compound; symmetry; case; observed; theory; remark; result
Br6CdMn2; -; S incorporated on the Br sublattice in a sheet, 1 in 24; -; r²SCAN; -; "theoretical max. energy gap near EF 2.087 eV; theoretical E_gap (HOMO-LUMO) 0.173 eV"
CCl2Eu2N2; C2/m; (100) facet, 4.7 Å film; -; HSE12; -; theoretical bandgap 3.19 eV
Sc8SiAs3Te4; R-3m; -; -; rVV10; -; density of states within about 0.4 eV of the Fermi energy 0.428 states/eV per atom
CrIr3; P63/mmc; -; -; r²SCAN; -; mean atomic volume 13.7 Å3/atom
B2 AlRu; Pm-3m; Cd incorporated on the Ru sublattice, 1 in 16; -; HSE06; -; ΔE_sub 0.43 eV
Al2Ga4P3Sb3; P3m1; Sn incorporated on the Ga sublattice (site 4 of 4), 1 in 12; -; PBEsol+D3(BJ); doubtful: it includes the strain energy of another functional's geometry; ΔE_sub 0.80 eV
Ge2MgRu2; I4/mmm; -; -; HSEsol; -; density of states within about 0.4 eV of the Fermi energy 0.192 states/eV per atom
Fe2Hf5Ni2Zr7; C2; -; -; PBEsol; -; "density of states within about 0.4 eV of the Fermi energy 1.051 states/eV per atom; spin polarization around the Fermi energy -1.42 %; highest spin moment of any atom 0.355 Bohr magnetons; ΔE_mix vs. I4/mmm Hf6FeNi and I4/mmm Zr6FeNi 14.37 meV per atom"
Au7Rh; Fm-3m; Ga incorporated on the Au sublattice (next to 12 Au), 1 in 28; -; r²SCAN; -; "unit-cell parameter a 8.154 Å; ⟨dNN⟩ (dopant site, 12-fold coordination) 2.856 Å; volume change per atom -0.394 %"
KInH; R-3m; -; -; PBEsol; -; "Hill-averaged shear modulus GH 12.71 GPa; VRH Young's modulus 31.41 GPa; elastic modulus C11 44.57 GPa; elastic modulus C12 12.01 GPa; elastic modulus C13 8.36 GPa; elastic modulus C33 33.75 GPa"
FeMnNi4Pt2; Pmm2; Au incorporated on the Pt sublattice (next to 4 Mn, 6 Ni and 2 Pt), 1 in 8; -; PBEsol; -; "density of states within about 0.4 eV of the Fermi energy 0.771 states/eV per atom; spin polarization around the Fermi energy -19.51 %; total spin moment per cell 38.58 Bohr magnetons; highest spin moment of any atom 3.509 Bohr magnetons"
alpha-AgGaO2; R-3m; Sb incorporated on the Ag sublattice, 1 in 7; undoped AgGaO2 (α, delafossite, R-3m): band gap 2.38 eV; SCAN+rVV10; -; "theoretical max. energy gap near EF 0.948 eV; theoretical E_gap (HOMO-LUMO) 0.000 eV"
H2Ra2Te; I4/mmm; -; -; vdW-DF2; -; mean atomic volume 31.6 Å3/atom
Mg2SiO4; Fd-3m; Cu substituting for Si, 1 in 8; -; PBEsol+SOC; -; "total spin moment per cell 2.993 Bohr magnetons; highest spin moment of any atom 1.011 Bohr magnetons; maximum absolute m_orb over all atomic sites 0.110 Bohr magnetons"
Li2PtO3; C2/m; Mg substituting for Li (site 1 of 3), 1 in 12; -; r²SCAN; -; ΔE_sub -0.03 eV
CPbY3; Pm-3m; Ge incorporated on the Pb sublattice, 1 in 8; -; PBEsol; -; ΔE_sub 0.16 eV